Simulation summary

r2SCAN predicts that Mo<sub>3</sub>Pb on an amorphous ZrO<sub>2</sub> substrate (remark: a learned potential made the glass; this method failed a lab check: effective work function on HfO₂) has a WF_eff of 4.221 eV.